{"formula": "HfRh", "sg": "Pm-3m, #221", "case": "relaxed using the r2SCAN functional", "xc": "r2SCAN+SOC + Boltzmann transport with a constant mean free path", "remark": "the same calculation in r2SCAN missed its lab check; the lattice has imaginary phonons at 295 K in one or more functionals", "ordinary weak-field Hall coefficient at 295 K (negative if electron-like) [×10⁻¹⁰ m³/C]": -0.751}
{"formula": "V_O in a-InGaZnO4", "case": "number of atoms: 168, sample index: 2", "xc": "HSE06 (relaxed in HSE06) + transition-state theory with r2SCAN prefactors", "remark": "a learned potential made the glass; not checked against measurements", "log10 of the defect's diffusivity in cm²/s (charge +2, at 100 °C)": -17.9, "log10 of the defect's diffusivity in cm²/s (charge +2, at 200 °C)": -14.5, "log10 of the defect's diffusivity in cm²/s (charge +2, at 300 °C)": -12.3, "log10 of the defect's diffusivity in cm²/s (charge +2, at 400 °C)": -10.7}
{"formula": "an interstitial O2 molecule in amorphous In-Zn oxide (In:Zn = 2:1)", "case": "at a site beside a void where it rests at charge 0 as a triplet O2 molecule, with O bonded to Zn at 2.33 Å, and O bonded to Zn at 2.35 Å, Fermi level at the conduction band minimum, against O2 gas", "xc": "HISS", "remark": "a learned potential made the glass; not checked against measurements, and a related check on crystals missed; without dispersion; one site in one model", "formation energy (charge 0) [eV]": 1.25}
{"formula": "elementary step CH2CC* → CHCC* + H* at the Al/Ir-terminated (110) surface of IrAl", "xc": "RPBE//rev-vdW-DF2", "remark": "not checked against measurements", "reaction energy (each species adsorbed separately) [eV]": 0.70}
{"formula": "the reaction SiCl* + H* → HCl* + Si* on Si-terminated TiSi(210) (axes b < c < a)", "xc": "rev-vdW-DF2", "remark": "not checked against measurements", "reaction energy (each species adsorbed separately) [eV]": 0.99}
{"formula": "silicon (100) surface in the 2×1 reconstruction with one hydrogen atom bonded to each dimer atom", "case": "surface Si atom (bonded to H and 2 Si, and to Al of the adsorbate; 0.2 Å above the adsorbate-free surface's top heavy atom) beside reacted AlHMe2 (inserted into a surface Si-Si bond), areal coverage of 0.85 per square nanometer", "xc": "r2SCAN on r2SCAN+rVV10 geometries", "remark": "other products may be lower", "Bader charge of Si (ground state) [e]": 0.28, "Bader charge of Si (with the core hole, counting its charge) [e]": -0.83}
{"formula": "a-In–Ga–Zn–O with cation ratio In:Ga:Zn = 3:1:2", "case": "In atom (with a share of the trapped electrons; neighbours O at 2.19, 2.19 and 2.23 Å; H at 2.33 Å; nearest metal In at 3.02 Å; 2.1 Å from the defect) at an O vacancy holding one H (charge -1; as H on metal; the missing O was bonded to 2 In, 1 Ga and 1 Zn; nearest metals Zn at 1.9 Å, Ga at 2.0 Å, In at 2.1 Å, In at 2.4 Å and Ga at 3.4 Å)", "xc": "LAK on r2SCAN geometries", "remark": "such values missed their lab check, which had only other elements; a learned potential made the glass; it may ionize in a larger cell; metals trap two of the electrons, and in HSE06 such forms are almost never as stable as charge +1; the sign means little, as η is near 1", "quadrupole coupling C_Q of ¹¹⁵In [MHz]": 148, "field-gradient asymmetry η": 0.97}
{"formula": "Al2O3(0001) (α phase, bare surface)", "case": "etch step HCl(g) → Cl (on 1 Al) + H (on 1 O) (HCl splitting its H-Cl bond, starting over Al and O), cell area 1.37 nm²", "xc": "ωB97M-V//r2SCAN+rVV10", "remark": "not checked against measurements", "reaction energy (from the separated reactants to the product) [eV]": -2.19}
{"formula": "gaseous Zr(allyl)Cl3", "case": "name: (allyl)trichlorozirconium", "xc": "ωB97X-D3(BJ)", "Hirshfeld charge on the Zr atom [e]": 0.59, "Hirshfeld charge on the allyl ligand [e]": 0.00, "least positive Hirshfeld charge on one Cl atom [e]": -0.21, "most positive Hirshfeld charge on one Cl atom [e]": -0.19}
{"formula": "the reaction Al(Me-amd)(CH3)* → Al(Me-amd)* + CH3* on Al-terminated θ-CuAl2(001) precovered with 8.2 N per nm²", "case": "1.46 nm² cell, Me-amd: N,N'-dimethylacetamidinate", "xc": "harmonic transition-state theory on optB88-vdW//rev-vdW-DF2", "remark": "the same calculation in rev-vdW-DF2 missed its lab check on clean surfaces' barriers; the surface itself rearranges; the saddle has no imaginary mode on a rigid slab; the search may have missed a lower arrangement of the layer; may include a further rebuilding of the surface", "log10 of the forward rate constant in s⁻¹ (200 °C)": -2.5, "log10 of the forward rate constant in s⁻¹ (300 °C)": 0.1, "log10 of the forward rate constant in s⁻¹ (400 °C)": 1.9, "log10 of the backward rate constant in s⁻¹ (300 °C, per site at unit coverages)": 6.9}
{"formula": "a-In–Ga–Zn–O with cation ratio In:Ga:Zn = 2:1:1", "case": "O atom (bonded to 3 In; 3.04 Å from the defect) at an O vacancy (charge +2; the missing O was bonded to 3 In; nearest metals In at 2.2 Å, In at 2.5 Å, Ga at 2.7 Å, Zn at 2.7 Å and Zn at 2.8 Å)", "xc": "LAK on r2SCAN geometries", "remark": "such values missed their lab check; a learned potential made the glass; includes a lasting rearrangement of the glass", "quadrupole coupling C_Q of ¹⁷O [MHz]": 4.10}
{"formula": "ZnO (zinc oxide)", "case": "nitrogen on the oxygen site neighboring an oxygen monovacancy, charge state 0, total spin 1/2, point group approx. Cs", "xc": "DD-PBE0 on HSE06 geometries", "remark": "this charge is never the stable one", "net spin on all the N atoms [electrons]": 0.07, "net spin on all the O atoms [electrons]": 0.30, "net spin on all the Zn atoms [electrons]": 0.63}
{"formula": "Mo(110), with half a layer of O in threefold hollows (2×1)", "case": "surface Mo atom (bonded to 2 O and 10 Mo, and to C of the adsorbate; 1.1 Å below the adsorbate-free surface's top heavy atom) beside reacted AlMe2Cl (split into CH3AlCl (on Mo and O) and CH3 (on Mo)), coverage 0.89 per nm²", "xc": "r2SCAN ΔSCF on r2SCAN+rVV10 geometries", "remark": "its lab check passed, but had no case like this; other products may be lower", "core-level Mo 3d5/2 binding energy (from the Fermi level, calibrated to one measured line) [eV]": 228.35, "core-level Mo 3d5/2 binding-energy shift (relative to the substrate's own line) [eV]": 0.46, "initial-state part of the Mo 3d5/2 shift (relative to the substrate's own line) [eV]": 0.55, "final-state (screening) part of the Mo 3d5/2 shift (relative to the substrate's own line) [eV]": -0.09}
{"formula": "elementary step *SiClN(CH3)2 → *SiN(CH3)2 + *Cl on tetragonal-phase MoSi2(110) with mixed Mo/Si termination", "xc": "r2SCAN+rVV10//rev-vdW-DF2", "remark": "not checked against measurements", "reaction energy (each species adsorbed separately) [eV]": 0.07}
{"formula": "a-In-Zn-O (cation ratio In:Zn = 1:5)", "case": "H atom (neighbours Zn at 1.71 Å (which has 3 O), Zn at 1.75 Å (3 O); nearest O at 2.89 and 2.90 Å) at an O vacancy holding one H (charge +1; as H on metal; the missing O was bonded to 4 Zn; nearest metals Zn at 1.8 Å, Zn at 1.8 Å, Zn at 2.4 Å, Zn at 2.9 Å and Zn at 3.1 Å)", "xc": "r2SCAN", "remark": "such values missed their lab check, which had only other elements; a learned potential made the glass", "quadrupole coupling C_Q of ²H [MHz]": 0.044, "field-gradient asymmetry η": 0.79}
{"formula": "In_Ni in NiAl(110) (Al/Ni-terminated, site depth 4.2 Å)", "xc": "RPBE on rescaled rev-vdW-DF2 geometries", "remark": "the same calculation in rev-vdW-DF2 missed its lab check on pure metals", "substitution energy (In taken from gaseous InH3 minus 3/2 H2, Ni returned to ferromagnetic solid Ni) [eV]": 1.49}
{"formula": "Mo(N(CH3)2)3(ad) → Mo(N(CH3)2)2(ad) + N(CH3)2(ad) on Mo3Si(110) (Si-terminated)", "xc": "RPBE//rev-vdW-DF2", "activation barrier from the adsorbed reactant [eV]": 0.30}
{"formula": "Pca2₁ HfO2", "case": "epitaxially strained to the (111) plane of the polar phase at +2% biaxial strain, in its own lowest-energy orientation", "xc": "r2SCAN+rVV10", "effective coordination number of Hf": 6.7, "mean bond length of Hf [Å]": 2.142, "effective coordination number of O": 3.4, "mean bond length of O [Å]": 2.141}
{"formula": "PO* → O* + P* on Ir(211)", "xc": "optB88-vdW//rev-vdW-DF2", "remark": "the same calculation in rev-vdW-DF2 missed its lab check", "activation barrier from the adsorbed reactant [eV]": 0.73}
{"formula": "zircon-type hafnium silicate", "case": "nitrogen on the oxygen site neighboring an oxygen monovacancy, charge 0, spin 1/2, about Cs symmetry, nucleus: Hf with 1 N at 2.11 Å and 7 O at 2.12 to 2.33 Å, 3.54 Å from the atom with the most spin", "xc": "PBEsol on HSE06 geometries", "remark": "this charge is never the stable one; the isotropic part lacks core polarization", "isotropic ¹⁷⁷Hf hyperfine coupling a [MHz]": 65.9, "axial ¹⁷⁷Hf hyperfine coupling b (A∥ = a + 2b) [MHz]": 4.09}
{"formula": "electron-impact ion-pair formation from gas-phase BH2(OH) giving BH(OH)⁺ and H⁻", "xc": "r2SCAN-D4//ωB97X-D3(BJ)", "remark": "not checked against measurements", "thermochemical threshold energy at 0 K [eV]": 10.68}
{"formula": "β-Si3N4(0001) with 6.0 NH2 and 6.0 NH per nm²", "case": "band of the symmetric N-H stretch of NH2 bonded to Hf (one mode per cell) at the reacting site after the step N-HfCl3* + NH3 → N-HfCl2(NH2)* + HCl (earlier: HfCl4 binds at N-H and loses Cl as HCl), 1.5 nm² cell", "xc": "r2SCAN+rVV10", "remark": "such values missed their lab check in r2SCAN+rVV10; the product may have lower forms", "harmonic wavenumber [cm-1]": 3441, "anharmonic wavenumber (Morse estimate) [cm-1]": 3283, "harmonic wavenumber with D in place of H [cm-1]": 2489}
{"formula": "aqueous-phase scission of the molybdenum–oxygen bond in MoO2(OH)-OMoO2OH (a molecular model for MoO3) by the OH⁻ ion", "case": "3 more waters included explicitly, 1 mol dm⁻³ etchant, proceeds by hydrolysis", "xc": "ωB97M-V/SMD//B3LYP-D4", "remark": "this method missed its lab check; the change with temperature is unreliable; the metal has fewer neighbors than in many solids, so may react far more easily than its film; the metal may hold too few waters; ωB97M-V's barriers on metals are below measured ones; forms with a further bridge, which can be much lower, were left out", "Gibbs energy barrier at 80 °C (largest rise from the reactants or any minimum reached first) [kJ/mol]": 24.1, "log10 of the Eyring rate per bond in s⁻¹ (80 °C, 1 mol/L of etchant)": 9.3}
{"formula": "Cu monomer at an A step (square microfacet) on Co(0001)", "xc": "transition-state theory on r2SCAN+rVV10 with RPBE's prefactor", "remark": "this method missed its lab check on barriers", "rate per path of descending the step by a hop (25 °C) [s⁻¹]": 16, "rate per path of descending the step by a hop (100 °C) [s⁻¹]": 2600, "rate per path of descending the step by a hop (250 °C) [s⁻¹]": 850000, "rate per path of descending the step by a hop (400 °C) [s⁻¹]": 2.1e+07}
{"formula": "PtAl", "sg": "P213, #198", "case": "suspended 0.8 nm diameter [110]-oriented nanowire, 24 atoms per unit cell, composition Al12Pt12, T = 300 K, transport along the wire axis, projected onto atomic spheres", "xc": "r2SCAN", "share of the ballistic conductance (on the undercoordinated atoms) [%]": 92.0}
{"formula": "a-In-Zn-O (cation ratio In:Zn = 1:2)", "case": "O atom (bonded to 2 In and 2 Zn; to 2 In and 1 Zn without the defect; 3.24 Å from the defect) at interstitial H (charge -1; as a hydroxyl; nearest metals In at 2.6 Å, Zn at 2.7 Å, In at 2.8 Å, Zn at 2.8 Å and Zn at 2.9 Å)", "xc": "HSE06 on r2SCAN geometries", "remark": "such values missed their lab check; a learned potential made the glass; metals trap two of the electrons, and in HSE06 such forms are almost never as stable as charge +1; includes a lasting rearrangement of the glass", "quadrupole coupling C_Q of ¹⁷O [MHz]": 4.44}
{"formula": "the aqueous conversion of [WO(OH)4(H2O)]⁻ (distorted octahedral, doublet) to [WO(OH)4]⁻ (square pyramidal, doublet)", "case": "balanced by liquid water", "xc": "ωB97M-V/SMD//B3LYP-D4 with no outer waters", "remark": "not checked against measurements", "standard Gibbs energy change at 25 °C [kJ/mol]": -15.8}
{"formula": "gas-phase dissociative electron attachment e⁻ + TiCpBr3 → TiBr3 + Cp⁻", "xc": "r2SCAN-D4//ωB97X-D3(BJ)", "remark": "not checked against measurements", "thermochemical threshold energy at 0 K [eV]": 1.54}
{"formula": "single iodine atom substituted into the tungsten lattice 4.6 Å beneath the (100) face", "xc": "r2SCAN+rVV10 on rescaled rev-vdW-DF2 geometries", "remark": "the same calculation in rev-vdW-DF2 missed its lab check on pure metals", "substitution energy (I taken from gaseous HI minus ½ H2, W returned to solid W) [eV]": 5.77}
{"formula": "a-In–Ga–Zn–O with cation ratio In:Ga:Zn = 1:3:2", "case": "Zn atom (neighbours O at 1.90, 1.91 and 2.00 Å; H at 1.85 Å; nearest metal Zn at 2.74 Å; 1.66 Å from the defect) at an O vacancy holding two H (charge +1; as one H on metal and a hydroxyl; the missing O was bonded to 2 Ga and 2 Zn; nearest metals Zn at 1.7 Å, Ga at 1.9 Å, Ga at 2.3 Å, Zn at 2.5 Å and Ga at 3.4 Å)", "xc": "HSE06 on r2SCAN geometries", "remark": "not checked against measurements; a learned potential made the glass; it may ionize in a larger cell; the isotropic part lacks core polarization; this form is never the stable one in HSE06", "isotropic ⁶⁷Zn hyperfine coupling [MHz]": 144, "principal ⁶⁷Zn hyperfine value (smallest in size) [MHz]": 136, "principal ⁶⁷Zn hyperfine value (middle in size) [MHz]": 137, "principal ⁶⁷Zn hyperfine value (largest in size) [MHz]": 158}
{"formula": "C", "sg": "Fd-3m", "case": "As migration by the interstitial mechanism, path: the lowest for long-range travel, charge +1", "xc": "HSE06", "remark": "a change of spin could lower the barrier; the same calculation in r2SCAN missed its lab check", "migration volume (positive if pressure raises the barrier) [Å³]": 0.6, "slope of the migration barrier with tensile biaxial strain in the (001) plane (minimum over orientations) [meV/%]": -285, "slope of the migration barrier with tensile biaxial strain in the (001) plane (maximum over orientations) [meV/%]": 217, "slope of the migration barrier with tensile strain under uniaxial stress along [110] (minimum over orientations) [meV/%]": -144, "slope of the migration barrier with tensile strain under uniaxial stress along [110] (maximum over orientations) [meV/%]": 124}
{"formula": "reaction Ru(EtCp)2(g) + Al(C2H5)3(g) → RuAl(s) + 2 cyclo[C(CHCH3)CHCHCHCH](g) + 3/2 C2H4(g) + 3/2 C2H6(g) + H2(g)", "xc": "RPBE//rev-vdW-DF2", "remark": "this method missed its lab check, putting depositions too far uphill", "electronic reaction energy [eV]": 0.72, "reaction free energy with each gas at 1 bar (200 °C) [eV]": -2.42, "reaction free energy with each gas at 1 bar (300 °C) [eV]": -2.99, "reaction free energy with each gas at 1 bar (400 °C) [eV]": -3.56}